Simulation summary

| compound | theory | remark | result |
|---|---|---|---|
| Ta(110) (Im-3m)/BaTiO₃(11-20) (R3m) | r2SCAN+rVV10 with HSE06 band edges | this method failed a lab check: a barrier's change between two metals on one substrate | n-type Schottky barrier 0.25 eV; p-type Schottky barrier 3.42 eV |
| La₃Sn₇/ZnO(10-10) contact | r2SCAN with HSE06 band edges | this method failed its lab check | n-type Schottky barrier -0.06 eV; p-type Schottky barrier 2.56 eV |
| Y3Au2 on BAs(001) | r2SCAN with HSE06 band edges | this method failed its lab check | n-type Schottky barrier 1.07 eV; p-type Schottky barrier 0.69 eV |
| a-ZrO₁.₇₁N₀.₁₉ on top of monolayer MoS₂ | r2SCAN with hybrid band edges | a learned potential made the glass; this method failed its lab check | conduction band offset (barrier for electrons) 1.592 eV; valence band offset (barrier for holes) 1.056 eV |
| Nb₃B₄(001) (Immm)/LaSF(001) (P4/nmm) | r2SCAN+rVV10 with HSE06 band edges | this method failed a lab check: a barrier's change between two metals on one substrate | n-type Schottky barrier -0.15 eV; p-type Schottky barrier 2.50 eV |
| MoO₂(10-1) (P2₁/c)/SnWO₄(010) (Pnna) | r2SCAN+rVV10 with HSE06 band edges | this method failed a lab check: a barrier's change between two metals on one substrate | n-type Schottky barrier 0.37 eV; p-type Schottky barrier 1.41 eV |
| film of Tl(0001) on β-gallia-structured Ga₂O₃(100) | r2SCAN+rVV10 with HSE06 band edges | - | n-type Schottky barrier 0.24 eV |
| a-Hf₀.₉Ti₀.₁O₂ on top of monolayer MoS₂ | r2SCAN with hybrid band edges | a learned potential made the glass; this method failed its lab check | conduction band offset (barrier for electrons) 1.972 eV; valence band offset (barrier for holes) 1.765 eV |
| VNi₃(112) (I4/mmm)/SiO₂(101) (I-42d) | r2SCAN+rVV10 with HSE06 band edges | this method failed a lab check: a barrier's change between two metals on one substrate | n-type Schottky barrier 3.04 eV; p-type Schottky barrier 4.79 eV |
| Ti₃Pt₅/Si(001) contact | r2SCAN with HSE06 band edges | this method failed its lab check | n-type Schottky barrier 0.50 eV; p-type Schottky barrier 0.62 eV |
| ScPt₃(111) (Pm-3m)/SiO₂(10-10) (P3₂21) | r2SCAN+rVV10 with HSE06 band edges | this method failed a lab check: a barrier's change between two metals on one substrate | n-type Schottky barrier 3.99 eV; p-type Schottky barrier 3.87 eV |
| Pt(111) (Fm-3m)/Cu₂SiS₃(010) (Cc) | r2SCAN+rVV10 with HSE06 band edges | this method failed a lab check: a barrier's change between two metals on one substrate | n-type Schottky barrier 1.42 eV; p-type Schottky barrier 1.09 eV |
| Sn(100) (I4₁/amd)/ZnSe(110) (F-43m) | r2SCAN+rVV10 with HSE06 band edges | this method failed a lab check: a barrier's change between two metals on one substrate | n-type Schottky barrier 1.01 eV; p-type Schottky barrier 1.33 eV |
| VIr3 on diamond(001) | r2SCAN with HSE06 band edges | this method failed its lab check | n-type Schottky barrier 4.06 eV; p-type Schottky barrier 1.23 eV |
| film of Tl(0001) on tetragonal zirconia-structured HfO₂(101) | r2SCAN+rVV10 with HSE06 band edges | - | n-type Schottky barrier 1.70 eV |
| NiSi₂(110) (Fm-3m)/LaAlO₃(10-14) (R-3c) | r2SCAN+rVV10 with HSE06 band edges | this method failed a lab check: a barrier's change between two metals on one substrate | n-type Schottky barrier 1.62 eV; p-type Schottky barrier 3.63 eV |
| NiSi/Ga₂AsP(110) contact | r2SCAN with HSE06 band edges | this method failed a lab check: a barrier's change between two contacts on one III–V crystal; this method failed a lab check: a barrier's change between two nitrides or other such compounds on Si or Ge | n-type Schottky barrier 1.01 eV; p-type Schottky barrier 0.80 eV |
| YSi/CdTe(001) contact | r2SCAN with HSE06 band edges | this method failed a lab check: a barrier's change between two contacts on one III–V crystal; this method failed a lab check: a barrier's change between two nitrides or other such compounds on Si or Ge | n-type Schottky barrier 0.27 eV; p-type Schottky barrier 0.97 eV |
| ScCu on GaN(000-1) | r2SCAN with HSE06 band edges | this method failed its lab check | n-type Schottky barrier 0.32 eV; p-type Schottky barrier 2.83 eV |
| TaB(010) (Cmcm)/BaTiO₃(11-20) (R3m) | r2SCAN+rVV10 with HSE06 band edges | this method failed a lab check: a barrier's change between two metals on one substrate | n-type Schottky barrier 0.30 eV; p-type Schottky barrier 3.36 eV |
| Ta₂Si/Si(001) contact, with Er segregated at the interface | r2SCAN with HSE06 band edges | this method failed its lab check; 4f levels left out | n-type Schottky barrier 0.22 eV; p-type Schottky barrier 0.90 eV |
| AuZn(100) (Pm-3m)/Sc₄C₃(100) (I-43d) | r2SCAN+rVV10 with HSE06 band edges | this method failed a lab check: a barrier's change between two metals on one substrate | n-type Schottky barrier 0.60 eV; p-type Schottky barrier 0.37 eV |
| Ta₂Co/O-terminated diamond(001) contact | r2SCAN with HSE06 band edges | this method failed its lab check | n-type Schottky barrier 2.99 eV; p-type Schottky barrier 2.30 eV |
| ZrB₂(10-11) (P6/mmm)/Gd₂O₃(110) (Ia-3) | r2SCAN+rVV10 with HSE06 band edges | this method failed a lab check: a barrier's change between two metals on one substrate; 4f levels left out | n-type Schottky barrier 1.15 eV; p-type Schottky barrier 4.24 eV |